DFT results

Q: What does r²SCAN give for an H atom (neighbours Zn at 1.74 Å (which has 3 O), In at 1.77 Å (3 O); nearest O at 2.77 and 3.02 Å) at an O vacancy holding one H (charge +1; as H on metal; the missing O was bonded to 1 In, 1 Ga and 1 Zn; nearest metals In at 2.0 Å, Zn at 2.0 Å, Ga at 3.4 Å, In at 3.6 Å and Zn at 4.1 Å) in InGaZnO₄ (amorphous, low density, 4.75 g/cm³) (remark: such values missed their lab check, which had only other elements; a learned potential made the glass)?
A: The quadrupole coupling C_Q of ²H is 0.073 MHz and the field-gradient asymmetry η is 0.20.